[LDA] tetragonal ZnMgSrGe2 in I-4m2, (100) surface, 10.9 Å thin film: mean density of states in a window of roughly ±0.2 eV centred on E_F = 0.413 states/eV per atom
[LDA] Co10NiCu in P3m1: mean density of states in a window of roughly ±0.4 eV centred on E_F = 1.115 states/eV per atom, electron spin polarization in an energy window around E_F = -31.08 %, maximum local spin moment = 1.580 μ_B